DFT results

formula	space group	system	theory	shortest I-O distance [Å]	shortest I-Ir distance [Å]	distance of I from the nearest ideal O site [Å]	length of I's hop [Å]
IrO2	P42/mnm, No. 136	I interstitial migration, at the highest saddle for diffusion along [001], I next to 6 O and 6 Ir	r2SCAN	2.21	2.49	1.64	1.59